DFT results

InGaZnO4 in the amorphous phase, O atom (bonded to 1 Ga and 3 Zn; 2.92 Å from the defect) at an O vacancy (charge +2; the missing O was bonded to 2 Ga and 1 Zn; nearest metals Zn at 2.1 Å, Ga at 2.4 Å, Zn at 2.9 Å, Ga at 2.9 Å and In at 3.1 Å); HSE06 on r2SCAN geometries (remark: such values missed their lab check; a learned potential made the glass); C_Q(¹⁷O) -1.60 MHz
indium gallium oxide (amorphous, 1 In per 1 Ga), O atom (bonded to 2 In and 1 Ga; 3.33 Å from the defect) at an O vacancy holding two H (charge +2; as one H on metal and a hydroxyl; the missing O was bonded to 3 In and 1 Ga; nearest metals In at 2.0 Å, In at 2.2 Å, Ga at 2.4 Å, In at 2.8 Å and In at 3.8 Å); LAK on r2SCAN geometries (remark: such values missed their lab check; a learned potential made the glass); C_Q(¹⁷O) 4.36 MHz
amorphous In-Zn oxide (In:Zn = 1:5), O atom (bonded to 4 Zn; 3.91 Å from the defect) at an O vacancy with one H 2.3 Å away (charge -1; as H on metal; the missing O was bonded to 1 In and 4 Zn; the metals nearest to the vacant site are Zn at 1.5 Å, Zn at 1.7 Å, Zn at 2.0 Å, Zn at 2.4 Å and In at 2.4 Å); HSE06 on r2SCAN geometries (remark: such values missed their lab check; a learned potential made the glass; it may ionize in a larger cell; metals trap two of the electrons, and in HSE06 such forms are almost never as stable as charge +1); C_Q(¹⁷O) -2.06 MHz
indium zinc oxide (amorphous, 1 In per 2 Zn), O atom (bonded to 3 In and 1 Zn; 3.75 Å from the defect) at an O vacancy with two H 4.3 Å away (charge 0; as two H on metals; the missing O was bonded to 4 In; the metals nearest to the vacant site are In at 2.2 Å, In at 2.7 Å, In at 2.7 Å, In at 2.9 Å and Zn at 3.0 Å); HSE06 on r2SCAN geometries (remark: such values missed their lab check; a learned potential made the glass; includes a lasting rearrangement of the glass); C_Q(¹⁷O) 2.43 MHz
amorphous indium gallium zinc oxide with an atomic ratio of In:Ga:Zn = 2:3:1, O atom (bonded to 2 In, 1 Ga and 1 Zn; 3.14 Å from the defect) at interstitial H (charge +1; as a hydroxyl; nearest metals Ga at 2.3 Å, Ga at 2.5 Å, Ga at 2.5 Å, Ga at 2.9 Å and Zn at 3.0 Å); LAK on r2SCAN geometries (remark: such values missed their lab check; a learned potential made the glass; includes a lasting rearrangement of the glass); C_Q(¹⁷O) -2.90 MHz
gallium zinc oxide (amorphous, 1 Ga per 2 Zn), O atom (bonded to 4 Zn; 3.31 Å from the defect) at interstitial H (charge -1; as a hydroxyl; nearest metals Zn at 2.4 Å, Zn at 2.6 Å, Zn at 2.6 Å, Zn at 2.6 Å and Zn at 2.7 Å); HSE06 on r2SCAN geometries (remark: such values missed their lab check; a learned potential made the glass; metals trap two of the electrons, and in HSE06 such forms are almost never as stable as charge +1; includes a lasting rearrangement of the glass); C_Q(¹⁷O) 1.76 MHz
indium gallium oxide (amorphous, 1 In per 2 Ga), O atom (bonded to 2 In and 1 Ga; 2.61 Å from the defect) at an O vacancy holding two H (charge +2; as one H on metal and a hydroxyl; the missing O was bonded to 2 Ga; nearest metals Ga at 1.8 Å, Ga at 2.0 Å, Ga at 2.7 Å, In at 3.3 Å and In at 3.5 Å); HSE06 on r2SCAN geometries (remark: such values missed their lab check; a learned potential made the glass); C_Q(¹⁷O) 5.99 MHz
indium gallium oxide (amorphous, 3 In per 1 Ga), O atom (bonded to 1 In and 2 Ga; 3.63 Å from the defect) at interstitial H (charge -1; as a hydroxyl; nearest metals Ga at 2.3 Å, Ga at 2.4 Å, In at 2.8 Å, In at 3.0 Å and In at 3.1 Å); LAK on r2SCAN geometries (remark: such values missed their lab check; a learned potential made the glass; it may ionize in a larger cell; metals trap two of the electrons, and in HSE06 such forms are almost never as stable as charge +1); C_Q(¹⁷O) 4.87 MHz
gallium zinc oxide (amorphous, 1 Ga per 1 Zn), O atom (bonded to 2 Ga and 2 Zn; 3.47 Å from the defect) at interstitial H (charge -1; as H on metal; nearest metals Zn at 1.7 Å, Zn at 1.7 Å, Ga at 3.1 Å, Ga at 3.2 Å and Ga at 3.4 Å); HSE06 on r2SCAN geometries (remark: such values missed their lab check; a learned potential made the glass; usually not the lowest form at this charge); C_Q(¹⁷O) -3.47 MHz
indium zinc oxide (amorphous, 5 In per 1 Zn), O atom (bonded to 4 In at 2.16 to 2.29 Å), pristine, quenched model 6; r2SCAN with semicore states (remark: such values missed their lab check; a learned potential made the glass; the sign means little, as η is near 1); C_Q(¹⁷O) 3.16 MHz
amorphous In-Ga-Zn oxide (In:Ga:Zn = 3:2:1), O atom (bonded to 1 In, 1 Ga and 2 Zn; 3.24 Å from the defect) at interstitial H (charge -1; as H on metal; nearest metals In at 1.8 Å, In at 1.9 Å, Zn at 3.0 Å, In at 3.2 Å and Ga at 3.2 Å); r²SCAN (remark: such values missed their lab check; a learned potential made the glass; usually not the lowest form at this charge; includes a lasting rearrangement of the glass); C_Q(¹⁷O) 2.27 MHz; electric-field-gradient (EFG) asymmetry η 0.39
amorphous indium gallium zinc oxide with an atomic ratio of In:Ga:Zn = 1:3:6, O atom (bonded to 1 In and 2 Zn; 2.92 Å from the defect) at an O vacancy with one H 2.4 Å away (charge -1; as H on metal; the missing O was bonded to 2 In, 1 Ga and 1 Zn; the metals nearest to the vacant site are In at 1.7 Å, Ga at 1.9 Å, Zn at 2.3 Å, In at 2.6 Å and Zn at 3.4 Å); HSE06 on r2SCAN geometries (remark: such values missed their lab check; a learned potential made the glass; it may ionize in a larger cell; metals trap two of the electrons, and in HSE06 such forms are almost never as stable as charge +1); C_Q(¹⁷O) 5.45 MHz
In2O3 in the amorphous phase, O atom (bonded to 4 In at 2.15 to 2.24 Å), pristine, quenched model 6; LAK on r2SCAN geometries (remark: such values missed their lab check; a learned potential made the glass; the sign means little, as η is near 1); C_Q(¹⁷O) -1.78 MHz
amorphous indium gallium zinc oxide with an atomic ratio of In:Ga:Zn = 3:1:1, O atom (bonded to 2 In and 1 Ga; to 1 In, 1 Ga and 1 Zn without the defect; 2.50 Å from the defect) at an O vacancy holding two H (charge 0; as two H on metals; the missing O was bonded to 4 In; nearest metals In at 2.1 Å, In at 2.2 Å, In at 2.4 Å, In at 2.6 Å and In at 3.8 Å); HSE06 on r2SCAN geometries (remark: such values missed their lab check; a learned potential made the glass; the structure isn't a minimum in HSE06); C_Q(¹⁷O) 6.31 MHz
amorphous In-Ga oxide (In:Ga = 2:1), O atom (bonded to 3 In; 3.85 Å from the defect) at an O vacancy (charge +2; the missing O was bonded to 3 In; nearest metals In at 1.8 Å, In at 2.1 Å, In at 2.5 Å, In at 3.3 Å and Ga at 3.3 Å); LAK on r2SCAN geometries (remark: such values missed their lab check; a learned potential made the glass; includes a lasting rearrangement of the glass); C_Q(¹⁷O) 5.29 MHz
amorphous indium gallium zinc oxide with an atomic ratio of In:Ga:Zn = 5:1:3, O atom (bonded to 2 In and 2 Zn; 2.75 Å from the defect) at an O vacancy holding one H (charge +1; as H on metal; the missing O was bonded to 2 In and 2 Zn; nearest metals In at 1.9 Å, Zn at 2.0 Å, Zn at 2.4 Å, In at 2.6 Å and Ga at 3.5 Å); r²SCAN (remark: such values missed their lab check; a learned potential made the glass); C_Q(¹⁷O) 2.55 MHz; electric-field-gradient (EFG) asymmetry η 0.35
amorphous indium gallium zinc oxide with an atomic ratio of In:Ga:Zn = 1:3:2, O atom (bonded to 1 In and 2 Ga; to 1 In, 2 Ga and 1 Zn without the defect; 2.48 Å from the defect) at an O vacancy holding one H (charge -1; as H on metal; the missing O was bonded to 2 Ga and 2 Zn; nearest metals Ga at 1.8 Å, Zn at 2.2 Å, Ga at 2.4 Å, Zn at 3.3 Å and Ga at 3.6 Å); HSE06 on r2SCAN geometries (remark: such values missed their lab check; a learned potential made the glass; metals trap two of the electrons, and in HSE06 such forms are almost never as stable as charge +1); C_Q(¹⁷O) 5.08 MHz
gallium zinc oxide (amorphous, 5 Ga per 1 Zn), O atom (bonded to 3 Ga; 2.92 Å from the defect) at interstitial H (charge -1; as a hydroxyl; nearest metals Ga at 2.5 Å, Ga at 2.5 Å, Ga at 2.5 Å, Zn at 2.6 Å and Ga at 3.2 Å); LAK on r2SCAN geometries (remark: such values missed their lab check; a learned potential made the glass; metals trap two of the electrons); C_Q(¹⁷O) 4.74 MHz
amorphous Ga2O3, O atom (bonded to 3 Ga at 1.91 to 2.03 Å), defect-free, quenched sample 7; LAK on r2SCAN geometries (remark: such values missed their lab check; a learned potential made the glass); C_Q(¹⁷O) 3.06 MHz
indium gallium oxide (amorphous, 1 In per 5 Ga), O atom (bonded to 3 Ga; 3.42 Å from the defect) at interstitial H (charge -1; as a hydroxyl; nearest metals Ga at 2.3 Å, Ga at 2.5 Å, Ga at 2.6 Å, Ga at 2.7 Å and Ga at 2.9 Å); LAK on r2SCAN geometries (remark: such values missed their lab check; a learned potential made the glass; metals trap two of the electrons, and in HSE06 such forms are almost never as stable as charge +1; includes a lasting rearrangement of the glass); C_Q(¹⁷O) 5.53 MHz
amorphous indium gallium zinc oxide with an atomic ratio of In:Ga:Zn = 2:1:3, O atom (bonded to 2 In and 1 Zn; to 1 In, 1 Ga and 1 Zn without the defect; 2.88 Å from the defect) at an O vacancy (charge +2; the missing O was bonded to 1 Ga and 2 Zn; nearest metals Zn at 2.0 Å, Ga at 2.4 Å, Zn at 2.7 Å, Zn at 2.8 Å and Ga at 3.3 Å); HSE06 on r2SCAN geometries (remark: such values missed their lab check; a learned potential made the glass; includes a lasting rearrangement of the glass); C_Q(¹⁷O) 5.64 MHz
amorphous indium gallium zinc oxide with an atomic ratio of In:Ga:Zn = 4:1:1, O atom (bonded to 1 In, 1 Ga and 1 Zn; 3.60 Å from the defect) at interstitial H (charge +1; as a hydroxyl; nearest metals Zn at 2.4 Å, Ga at 2.5 Å, In at 2.6 Å, In at 2.8 Å and In at 2.9 Å); r²SCAN (remark: such values missed their lab check; a learned potential made the glass); C_Q(¹⁷O) 5.88 MHz; electric-field-gradient (EFG) asymmetry η 0.77
amorphous indium gallium zinc oxide with an atomic ratio of In:Ga:Zn = 1:4:1, O atom (bonded to 1 In and 2 Ga; 3.93 Å from the defect) at interstitial H (charge +1; as a hydroxyl; nearest metals Ga at 2.3 Å, Zn at 2.4 Å, Zn at 2.4 Å, Ga at 2.7 Å and Ga at 3.0 Å); HSE06 on r2SCAN geometries (remark: such values missed their lab check; a learned potential made the glass); C_Q(¹⁷O) 5.01 MHz
indium zinc oxide (amorphous, 2 In per 1 Zn), O atom (bonded to 2 In and 2 Zn; 3.50 Å from the defect) at an O vacancy (charge 0; the missing O was bonded to 1 In and 3 Zn; nearest metals Zn at 1.9 Å, In at 2.2 Å, Zn at 2.3 Å, Zn at 2.3 Å and In at 3.3 Å); r²SCAN (remark: such values missed their lab check; a learned potential made the glass; includes a lasting rearrangement of the glass); C_Q(¹⁷O) 2.18 MHz; electric-field-gradient (EFG) asymmetry η 0.55
amorphous indium gallium zinc oxide with an atomic ratio of In:Ga:Zn = 2:1:2, O atom (bonded to 2 Ga and 2 Zn; 2.98 Å from the defect) at an O vacancy holding one H (charge +1; as H on metal; the missing O was bonded to 2 In and 1 Zn; nearest metals In at 2.0 Å, Zn at 2.1 Å, In at 2.1 Å, Zn at 2.9 Å and Ga at 3.6 Å); HSE06 on r2SCAN geometries (remark: such values missed their lab check; a learned potential made the glass); C_Q(¹⁷O) -2.58 MHz
gallium zinc oxide (amorphous, 1 Ga per 5 Zn), O atom (bonded to 4 Zn; 3.71 Å from the defect) at interstitial H (charge +1; as a hydroxyl; nearest metals Zn at 2.4 Å, Zn at 2.6 Å, Zn at 3.1 Å, Ga at 3.1 Å and Zn at 3.1 Å); r²SCAN (remark: such values missed their lab check; a learned potential made the glass); C_Q(¹⁷O) -1.58 MHz; electric-field-gradient (EFG) asymmetry η 0.21
amorphous indium gallium zinc oxide with an atomic ratio of In:Ga:Zn = 1:2:1, O atom (bonded to 2 Ga and 1 Zn; 2.78 Å from the defect) at an O vacancy holding one H (charge +1; as H on metal; the missing O was bonded to 1 In and 2 Ga; nearest metals Ga at 1.7 Å, In at 2.7 Å, Ga at 2.9 Å, Ga at 3.0 Å and Zn at 3.1 Å); LAK on r2SCAN geometries (remark: such values missed their lab check; a learned potential made the glass); C_Q(¹⁷O) 3.87 MHz
gallium zinc oxide (amorphous, 2 Ga per 1 Zn), O atom (bonded to 4 Ga at 1.85 to 2.25 Å), pristine, quenched model 4; r2SCAN with semicore states (remark: such values missed their lab check; a learned potential made the glass; the sign means little, as η is near 1); C_Q(¹⁷O) -2.40 MHz
amorphous In-Ga-Zn oxide (In:Ga:Zn = 1:1:4), O atom (bonded to 2 In and 2 Zn at 2.01 to 2.15 Å), defect-free, quenched sample 5; r2SCAN with semicore states (remark: such values missed their lab check; a learned potential made the glass); C_Q(¹⁷O) 1.86 MHz